second transition state in the aqueous cleavage of the Ge-O bond of Ge(GeH3)2(OH)-OGeH3 (a cluster model of germanium's native oxide) by OH⁻, 3 further explicit waters, etchant at 1 mol/L, associative path; at this point: Ge-O breaks
functional: ωB97M-V/SMD//B3LYP-D4
bond order (Wiberg) of the Ge–O linkage to the departing fragment: 0.08
IAO atomic charge at the Ge centre: 0.92 e
IAO-derived partial atomic charge on the O being displaced: -0.99 e

third transition state in the aqueous cleavage of the Ge-O bond of Ge(OH)F2-OSiH3 (a cluster model of SiGe's oxide) by H2O2 (keeping its O-O bond), 3 further explicit waters, etchant at 1 mol/L, associative path; at this point: Ge-O forms
functional: ωB97M-V/SMD//B3LYP-D4
bond order (Wiberg) of the Ge–O linkage to the departing fragment: 0.68
IAO atomic charge at the Ge centre: 1.79 e
IAO-derived partial atomic charge on the O being displaced: -0.98 e
forming-bond Ge–O Wiberg index: 0.07

first intermediate in the aqueous cleavage of the Ge-O bond of Ge(OH)3-OSiH3 (a cluster model of SiGe's oxide) by acid hydrolysis with H3O⁺, 1 further explicit water, etchant at 1 mol/L, associative path; at this point: adduct
functional: ωB97M-V/SMD//B3LYP-D4
bond order (Wiberg) of the Ge–O linkage to the departing fragment: 0.59
IAO atomic charge at the Ge centre: 1.75 e
IAO-derived partial atomic charge on the O being displaced: -0.95 e

fifth transition state in the aqueous cleavage of the Ge-O bond of GeF3-OSi(OH)3 (a cluster model of a silicate of Ge) by HF with H3O⁺, 3 further explicit waters, etchant at 1 mol/L, its parts already together, associative path; at this point: Ge-O breaks
functional: ωB97M-V/SMD//B3LYP-D4
bond order (Wiberg) of the Ge–O linkage to the departing fragment: 0.06
IAO atomic charge at the Ge centre: 1.91 e
IAO-derived partial atomic charge on the O being displaced: -0.89 e